DFT results

[MN15] HgNa2Se2 (I4/mmm, #139), (001) biaxial strain, ε = -1.6%: computed minimum direct band gap = 3.572 eV